When Sc at the Si position adjacent to a Si vacancy in 4H-SiC [P6₃mc, hexagonal] (Si h site and Si k site, spin polarization 2 μB at q=-1, 3 μB at q=-2, metastable atomic arrangement at q=-1) is calculated with HSE06 (remark: the same atoms are lower as another defect; may be a broken-symmetry spin state; the spin is unsure; the pair isn't bound at some charges; such energies were too low in their lab check), the vertical emission energy for radiative electron capture at charge state -1 is 1.23 eV, the E_abs for electron photoemission to the conduction band from q = -2 (vertical) is 1.70 eV, the vertical optical emission energy, defect to valence band, charge -2 before capture is 1.44 eV and the vertical optical transition energy for hole ionization at q = -1 is 1.91 eV.